First-principles data

According to r2SCAN, gallium(III) arsenide (GaAs) (uniaxial [001] strain of +3%) has a strain-induced change in total energy of 5.579 meV per atom and a uniaxial tensile stress (negative in compression) of 2.718 GPa. At the PET-OMat-S (machine-learned potential) level, CsCl-type cobalt monosilicide (+2.25% [001]/[110] shear strain) shows a strain-induced change in total energy of 1.359 meV per atom and a σ_shear of 1.804 GPa. According to PET-OMat-S+D3(BJ) (machine-learned potential), magnesium metasilicate post-perovskite (Cmcm, orthorhombic) (+2% strain along the [010] axis, no transverse cell relaxation) has a strain-induced change in total energy of 4.187 meV per atom and a uniaxial tensile stress (negative in compression) of 8.034 GPa. According to BEEF-vdW, Ga₂InP₂As (I4̄m2, tetragonal) (+1.2% biaxial strain parallel to (001)) has a strain-induced change in total energy of 2.042 meV per atom and a half-trace of the in-plane stress tensor (compression negative) of 1.189 GPa.